crystal  space group  theory  calculated minimum direct band gap [eV]
Hg4AgO4F  C2/c  HSE06  2.00
Fe2La5O12  C2  r2SCAN+U  0.73